compound, space group, functional, "resistivity × MFP, worst axis [×10⁻¹⁶ Ω m²]"
Ca2Au2Zn, "Immm, No. 71", r2SCAN, 19.1